First-principles data

columbite MgNb2O6(010)/rhombohedral Al2O3(01-12) interface; r2SCAN+rVV10; work of separation W_sep 2.38 J m-2; shortest nearest-neighbor distance across the interface 1.86 Å; interface dipole -0.245 eV
F-43m YPtSb(110) on Fd-3m Ge(110); r2SCAN+rVV10; work of separation W_sep 1.69 J m-2; shortest nearest-neighbor distance across the interface 2.47 Å; interface dipole -0.867 eV
Fm-3m GeTe(111) on P-3m1 CaZn2As2(0001); r2SCAN+rVV10; work of separation W_sep 0.606 J m-2; shortest nearest-neighbor distance across the interface 2.47 Å; interface dipole -0.360 eV
trigonal MgBr2(0001)/tetragonal CuGaS2(110) interface; r2SCAN+rVV10; work of separation W_sep 0.181 J m-2; shortest nearest-neighbor distance across the interface 3.49 Å; interface dipole -0.0657 eV